First-principles data

| crystal | case | theory | remark | result |
|---|---|---|---|---|
| antipolar orthorhombic (Pbca) Hf0.5Zr0.5O2 with La on 3.12% of the cation sites and Ta on 3.12% of the cation sites | stress-free, one quasi-random Hf15Zr15LaTaO64 cell | r2SCAN+rVV10 | - | ECN(La) 6.9; average length of bonds to La 2.370 Å; ECN(Hf) 6.8; average length of bonds to Hf 2.137 Å; ECN(Zr) 6.8; average length of bonds to Zr 2.149 Å |
| superlattice of alternating (111) layers of perovskite SrTiO3 and LaScO3 | 3/1 cation-layer period, stress-free, P1 symmetry | r2SCAN+rVV10 | not checked against measurements; its symmetry isn't settled | effective co-ordination number of lanthanum 8.6; largest deviation of La from its ideal lattice site 0.14 Å; mean Ti–X distance (X = bonded atom) 1.953 Å; shortest bond distance involving titanium 1.880 Å; effective co-ordination number of titanium 5.8; largest deviation of Ti from its ideal lattice site 0.09 Å |
| La,Ta co-doped antipolar orthorhombic Pbca Hf0.5Zr0.5O2 with 12.5% La and 12.5% Ta on the cation sites | no applied stress, one SQS realization with cell contents Hf12Zr12La4Ta4O64 | r2SCAN+rVV10 | - | ECN(La) 6.8; average length of bonds to La 2.369 Å; ECN(Hf) 6.7; average length of bonds to Hf 2.143 Å; ECN(Zr) 6.7; average length of bonds to Zr 2.154 Å |
| orthorhombic HfO2 (Pbcn, nonpolar) with cation substitution levels of 6.25% La and 6.25% Sc and a compensating O-site vacancy fraction of 3.12% | no applied stress, one SQS realization with cell contents Hf28La2Sc2O62 | r2SCAN+rVV10 | - | ECN(La) 5.6; average length of bonds to La 2.378 Å; ECN(Hf) 5.7; average length of bonds to Hf 2.075 Å; ECN(Sc) 5.2; average length of bonds to Sc 2.092 Å |
| La,Nb co-doped antipolar orthorhombic Pbca HfO2 with 12.5% La and 12.5% Nb on the cation sites | no applied stress, one SQS realization with cell contents Hf24La4Nb4O64 | r2SCAN+rVV10 | - | ECN(La) 6.8; average length of bonds to La 2.367 Å; ECN(Hf) 6.8; average length of bonds to Hf 2.141 Å; ECN(Nb) 6.4; average length of bonds to Nb 2.042 Å |
| Hf0.5Zr0.5O2 with the monoclinic P21/c structure, La acceptors on 6.25% of the cation sublattice, O-site vacancies (1.56%) providing charge compensation | polar-phase (001) in-plane lattice, ε_∥ = -1%, this phase in its lowest-energy epitaxial orientation, single quasirandom Hf15Zr15La2O63 supercell | r2SCAN+rVV10 | - | ECN(La) 6.0; average length of bonds to La 2.354 Å; ECN(Hf) 6.6; average length of bonds to Hf 2.119 Å; ECN(Zr) 6.6; average length of bonds to Zr 2.131 Å |
| tetragonal (P42/nmc) HfO2 co-doped with La on 6.25% and Si on 3.12% of the cation sites, with compensating vacancies on 1.56% of the O sites | no applied stress, one SQS realization with cell contents Hf29La2SiO63 | r2SCAN+rVV10 | the tetragonal cell is distorted, and is tetragonal only on average | ECN(La) 7.6; average length of bonds to La 2.420 Å; ECN(Hf) 6.5; average length of bonds to Hf 2.132 Å; ECN(Si) 4.0; average length of bonds to Si 1.659 Å |
| antipolar orthorhombic (Pbca) ZrO2 with La on 12.5% of the cation sites and compensating vacancies on 3.12% of the O sites, with the dopants clustered on neighbouring sites | no applied stress or strain, modeled with a Zr28La4O62 cell | r2SCAN+rVV10 | - | ECN(La) 6.6; average length of bonds to La 2.406 Å; ECN(Zr) 6.5; average length of bonds to Zr 2.142 Å; ECN(O) 3.3; average length of bonds to O 2.154 Å |
| tetragonal (P42/nmc) Hf0.5Zr0.5O2 with La on 12.5% of the cation sites, Ge on 6.25% of the cation sites and compensating vacancies on 3.12% of the O sites | stress-free, one quasi-random Hf13Zr13La4Ge2O62 cell | r2SCAN+rVV10 | the tetragonal cell is distorted, and is tetragonal only on average | ECN(La) 7.6; average length of bonds to La 2.442 Å; ECN(Hf) 6.5; average length of bonds to Hf 2.129 Å; ECN(Zr) 6.4; average length of bonds to Zr 2.140 Å |
| La,Y-codoped polar orthorhombic (Pca2_1) Hf0.5Zr0.5O2 with La on 3.12% and Y on 3.12% of the cation sites and compensating vacancies on 1.56% of the O sites | no applied stress, one SQS realization with cell contents Hf15Zr15LaYO63 | r2SCAN+rVV10 | - | ECN(La) 6.4; average length of bonds to La 2.400 Å; ECN(Hf) 6.7; average length of bonds to Hf 2.130 Å; ECN(Zr) 6.6; average length of bonds to Zr 2.144 Å |
| (La, Ta)-codoped t-HfO2 (P42/nmc) with dopants on 6.25% and 6.25% of cation sites, respectively | polar-phase (001) in-plane lattice, ε_∥ = -2%, this phase in its lowest-energy epitaxial orientation, single quasirandom Hf28La2Ta2O64 supercell | r2SCAN+rVV10 | the tetragonal cell is distorted, and is tetragonal only on average | ECN(La) 7.7; average length of bonds to La 2.402 Å; ECN(Hf) 6.3; average length of bonds to Hf 2.114 Å; ECN(Ta) 5.2; average length of bonds to Ta 1.957 Å |
| monoclinic (P21/c) ZrO2 with La on 6.25% of the cation sites and Ta on 6.25% of the cation sites | stress-free, one quasi-random Zr28La2Ta2O64 cell | r2SCAN+rVV10 | - | ECN(La) 6.7; average length of bonds to La 2.357 Å; ECN(Zr) 6.7; average length of bonds to Zr 2.145 Å; ECN(Ta) 6.5; average length of bonds to Ta 2.046 Å |
| ZrO2 with the monoclinic P21/c structure, La acceptors on 12.5% of the cation sublattice, O-site vacancies (3.12%) providing charge compensation | no applied stress, one SQS realization with cell contents Zr28La4O62 | r2SCAN+rVV10 | - | ECN(La) 6.6; average length of bonds to La 2.399 Å; ECN(Zr) 6.5; average length of bonds to Zr 2.139 Å; ECN(O) 3.3; average length of bonds to O 2.153 Å |
| Hf0.75Zr0.25O2 with the monoclinic P21/c structure, La acceptors on 12.5% of the cation sublattice, O-site vacancies (3.12%) providing charge compensation | no applied stress, one SQS realization with cell contents Hf21Zr7La4O62 | r2SCAN+rVV10 | - | ECN(La) 6.6; average length of bonds to La 2.394 Å; ECN(Hf) 6.5; average length of bonds to Hf 2.126 Å; ECN(Zr) 6.4; average length of bonds to Zr 2.133 Å |
| tetragonal P42/nmc HfO2 with La substituting 12.5% of the cation sites and charge-compensating vacancies on 3.12% of the O sites | no applied stress, one SQS realization with cell contents Hf28La4O62 | r2SCAN+rVV10 | the tetragonal cell is distorted, and is tetragonal only on average; nearer to cubic than to tetragonal | ECN(La) 7.6; average length of bonds to La 2.440 Å; ECN(Hf) 6.7; average length of bonds to Hf 2.138 Å; ECN(O) 3.3; average length of bonds to O 2.155 Å |
| rutile TiO2 with 2 Ti replaced by La and 1 oxygen vacancy in a supercell of 8 formula units | (001) film, biaxial strain ε = +2%, minimum-energy configuration among those sampled, P1 | r2SCAN+rVV10 | not checked against measurements; the rutile cell is partly reconstructed | effective co-ordination number of lanthanum 5.6; largest deviation of La from its ideal lattice site 0.82 Å; largest deviation of O from its ideal lattice site 0.70 Å |
| tetragonal (P42/nmc) ZrO2 with La on 6.25% of the cation sites and compensating vacancies on 1.56% of the O sites | clamped to the polar phase's (001) plane at -3% biaxial strain, in its own lowest orientation, one quasi-random Zr30La2O63 cell | r2SCAN+rVV10 | - | ECN(La) 7.2; average length of bonds to La 2.397 Å; ECN(Zr) 6.5; average length of bonds to Zr 2.132 Å; ECN(O) 3.2; average length of bonds to O 2.140 Å |
| tetragonal (P42/nmc) HfO2 with La on 12.5% of the cation sites and compensating vacancies on 3.12% of the O sites | clamped to the polar phase's (111) plane at +2% biaxial strain, in its own lowest orientation, one quasi-random Hf28La4O62 cell | r2SCAN+rVV10 | the tetragonal cell is distorted, and is tetragonal only on average | ECN(La) 7.5; average length of bonds to La 2.454 Å; ECN(Hf) 6.5; average length of bonds to Hf 2.134 Å; ECN(O) 3.3; average length of bonds to O 2.151 Å |
| monoclinic (P21/c) HfO2 with La on 6.25% of the cation sites, Gd on 6.25% of the cation sites and compensating vacancies on 3.12% of the O sites | stress-free, one quasi-random Hf28La2Gd2O62 cell | r2SCAN+rVV10 | - | ECN(La) 6.3; average length of bonds to La 2.397 Å; ECN(Hf) 6.5; average length of bonds to Hf 2.122 Å; ECN(Gd) 6.4; average length of bonds to Gd 2.297 Å |
| SrTiO3 (perovskite, 8 f.u. cell, 1 Mg in place of Ti, 2 La in place of Sr) | space group P1, fully optimized lattice, most stable atomic arrangement found | r2SCAN+rVV10 | not checked against measurements | effective co-ordination number of lanthanum 10.5; largest deviation of La from its ideal lattice site 0.14 Å; mean Ti–X distance (X = bonded atom) 1.948 Å; shortest bond distance involving titanium 1.863 Å; effective co-ordination number of titanium 5.9; largest deviation of Ti from its ideal lattice site 0.07 Å |
| HfO2 with the monoclinic P21/c structure, La acceptors on 6.25% of the cation sublattice, O-site vacancies (1.56%) providing charge compensation | polar-phase (001) in-plane lattice, ε_∥ = -1%, this phase in its lowest-energy epitaxial orientation, single quasirandom Hf30La2O63 supercell | r2SCAN+rVV10 | - | ECN(La) 6.0; average length of bonds to La 2.349 Å; ECN(Hf) 6.6; average length of bonds to Hf 2.117 Å; ECN(O) 3.3; average length of bonds to O 2.122 Å |
| lanthanum and yttrium co-doped monoclinic HfO2 (P21/c) on 6.25% and 6.25% of cation sites respectively, with 3.12% of O sites vacant for charge compensation | no applied stress, one SQS realization with cell contents Hf28La2Y2O62 | r2SCAN+rVV10 | - | ECN(La) 6.4; average length of bonds to La 2.395 Å; ECN(Hf) 6.5; average length of bonds to Hf 2.122 Å; ECN(Y) 6.4; average length of bonds to Y 2.265 Å |
| antipolar Hf0.5Zr0.5O2 (orthorhombic, Pbca, No. 61) with cation-site occupancies of 6.25% La and 6.25% Y and a compensating O-site vacancy fraction of 3.12% | no applied stress, one SQS realization with cell contents Hf14Zr14La2Y2O62 | r2SCAN+rVV10 | - | ECN(La) 7.2; average length of bonds to La 2.439 Å; ECN(Hf) 6.6; average length of bonds to Hf 2.126 Å; ECN(Zr) 6.5; average length of bonds to Zr 2.142 Å |
| (La, Nb)-codoped t-HfO2 (P42/nmc) with dopants on 6.25% and 6.25% of cation sites, respectively | polar-phase (001) in-plane lattice, ε_∥ = -2%, this phase in its lowest-energy epitaxial orientation, single quasirandom Hf28La2Nb2O64 supercell | r2SCAN+rVV10 | the tetragonal cell is distorted, and is tetragonal only on average | ECN(La) 7.7; average length of bonds to La 2.403 Å; ECN(Hf) 6.4; average length of bonds to Hf 2.117 Å; ECN(Nb) 4.6; average length of bonds to Nb 1.926 Å |